InAs0.875Sb0.125/AlAs0.25Sb0.75 on GaSb(001) was studied in HSE06 + SOC, where its electron barrier from InAs0.875Sb0.125 into AlAs0.25Sb0.75 equals 1.20 eV, its hole barrier from InAs0.875Sb0.125 into AlAs0.25Sb0.75 equals 0.0473 eV, its calculated bandgap of InAs0.875Sb0.125 equals 0.135 eV and its calculated bandgap of AlAs0.25Sb0.75 equals 1.38 eV.
the GaAsSb (Sb fraction 0.6875)/AlAs interface, coherently strained to (110)-oriented In0.25Ga0.75As was studied in HSE06 + SOC, where its electron barrier from GaAs0.3125Sb0.6875 into AlAs equals 0.0781 eV and its calculated bandgap of AlAs equals 1.92 eV.
Within HSE06 + SOC, the InGaAs (In fraction 0.5)/InGaP (In fraction 0.75) interface, coherently strained to (001)-oriented In0.25Al0.75As is found to have an electron barrier from In0.5Ga0.5As into In0.75Ga0.25P of 0.311 eV, a hole barrier from In0.5Ga0.5As into In0.75Ga0.25P of 0.530 eV, a calculated bandgap of In0.5Ga0.5As of 0.727 eV and a calculated bandgap of In0.75Ga0.25P of 1.57 eV.
PbTiO3/CaZrO3 on PbTiO3(001) was studied in a dielectric-dependent hybrid + SOC (remark: this method failed a lab check: barrier for electrons), where its electron barrier from PbTiO3 into CaZrO3 equals 2.31 eV.
the GaAsSb (Sb fraction 0.625)/In0.1875Al0.8125As0.8125Sb0.1875 interface, coherently strained to (001)-oriented InP was studied in HSE06 + SOC, where its electron barrier from GaAs0.375Sb0.625 into In0.1875Al0.8125As0.8125Sb0.1875 equals 0.300 eV, its hole barrier from GaAs0.375Sb0.625 into In0.1875Al0.8125As0.8125Sb0.1875 equals 0.742 eV, its calculated bandgap of GaAs0.375Sb0.625 equals 0.648 eV and its calculated bandgap of In0.1875Al0.8125As0.8125Sb0.1875 equals 1.69 eV.
the InGaAs (In fraction 0.5)/InP interface, coherently strained to (001)-oriented InP was studied in HSE06 + SOC, where its electron barrier from In0.5Ga0.5As into InP equals 0.292 eV, its hole barrier from In0.5Ga0.5As into InP equals 0.440 eV, its calculated bandgap of In0.5Ga0.5As equals 0.652 eV and its calculated bandgap of InP equals 1.38 eV.
BiAl0.75Sc0.25O3/NaSbO3 on LaAlO3(001) was studied in a dielectric-dependent hybrid + SOC (remark: this method failed a lab check: barrier for electrons), where its electron barrier from BiAl0.75Sc0.25O3 into NaSbO3 equals -1.10 eV.
Within HSE06 + SOC, Ge0.9375Sn0.0625/Si0.59375Ge0.40625 on Si0.25Ge0.75(001) is found to have an electron barrier from Ge0.9375Sn0.0625 into Si0.59375Ge0.40625 of -0.337 eV, a hole barrier from Ge0.9375Sn0.0625 into Si0.59375Ge0.40625 of 0.589 eV, a calculated bandgap of Ge0.9375Sn0.0625 of 0.521 eV and a calculated bandgap of Si0.59375Ge0.40625 of 0.772 eV.
the Ge/SiGe (Ge fraction 0.40625) interface, coherently strained to (001)-oriented Si0.78125Ge0.21875 was studied in HSE06 + SOC, where its electron barrier from Ge into Si0.59375Ge0.40625 equals -0.255 eV, its hole barrier from Ge into Si0.59375Ge0.40625 equals 0.624 eV, its calculated bandgap of Ge equals 0.570 eV and its calculated bandgap of Si0.59375Ge0.40625 equals 0.939 eV.
the InGaSb (In fraction 0.5)/In0.375Al0.375Ga0.25Sb interface, coherently strained to (001)-oriented In0.25Al0.75Sb was studied in HSE06 + SOC, where its electron barrier from In0.5Ga0.5Sb into In0.375Al0.375Ga0.25Sb equals 0.369 eV, its hole barrier from In0.5Ga0.5Sb into In0.375Al0.375Ga0.25Sb equals 0.180 eV, its calculated bandgap of In0.5Ga0.5Sb equals 0.271 eV and its calculated bandgap of In0.375Al0.375Ga0.25Sb equals 0.820 eV.
Within a dielectric-dependent hybrid + SOC, the PbHf0.5Ge0.5O3/NaSbO3 interface, coherently strained to (001)-oriented LSAT (remark: this method failed a lab check: barrier for electrons) is found to have an electron barrier from PbHf0.5Ge0.5O3 into NaSbO3 of -1.29 eV.
the ZnMgSe (Zn fraction 0.9375)/InAlP (In fraction 0.125) interface, coherently strained to (110)-oriented GaAs0.4375P0.5625 was studied in HSE06 + SOC (remark: this method failed a lab check: barrier for electrons), where its electron barrier from Zn0.9375Mg0.0625Se into In0.125Al0.875P equals -0.167 eV.
Within HSE06 + SOC, the InGaAs (In fraction 0.5)/AlAsSb (Sb fraction 0.5625) interface, coherently strained to (001)-oriented InP is found to have an electron barrier from In0.5Ga0.5As into AlAs0.4375Sb0.5625 of 0.858 eV, a hole barrier from In0.5Ga0.5As into AlAs0.4375Sb0.5625 of -0.0307 eV, a calculated bandgap of In0.5Ga0.5As of 0.652 eV and a calculated bandgap of AlAs0.4375Sb0.5625 of 1.48 eV.
AlP/Al0.375Ga0.625As0.6875Sb0.3125 on GaAs(001) was studied in HSE06 + SOC, where its electron barrier from AlP into Al0.375Ga0.625As0.6875Sb0.3125 equals 0.659 eV, its hole barrier from AlP into Al0.375Ga0.625As0.6875Sb0.3125 equals -1.22 eV, its calculated bandgap of AlP equals 1.89 eV and its calculated bandgap of Al0.375Ga0.625As0.6875Sb0.3125 equals 1.32 eV.
the CdTe/MgSeTe (Te fraction 0.6875) interface, coherently strained to (001)-oriented CdTe was studied in HSE06 + SOC, where its electron barrier from CdTe into MgSe0.3125Te0.6875 equals 0.769 eV, its hole barrier from CdTe into MgSe0.3125Te0.6875 equals 0.610 eV, its calculated bandgap of CdTe equals 1.27 eV and its calculated bandgap of MgSe0.3125Te0.6875 equals 2.65 eV.
Within HSE06 + SOC, In0.3125Ga0.6875As/In0.3125Ga0.6875As0.5P0.5 on In0.25Al0.75As(001) is found to have an electron barrier from In0.3125Ga0.6875As into In0.3125Ga0.6875As0.5P0.5 of 0.284 eV, a hole barrier from In0.3125Ga0.6875As into In0.3125Ga0.6875As0.5P0.5 of 0.154 eV, a calculated bandgap of In0.3125Ga0.6875As of 0.801 eV and a calculated bandgap of In0.3125Ga0.6875As0.5P0.5 of 1.24 eV.